{"compound": "Si_Al at the metastable Σ5 (310)[001] STGB in θ-CuAl₂", "system": "replacing Al at the most compressed boundary site, coverage of one solute atom per 0.91 nm²", "method": "r2SCAN", "remark": "not checked against measurements", "solute binding energy relative to a substitutional site in bulk CuAl₂, negative if bound [eV]": -0.05}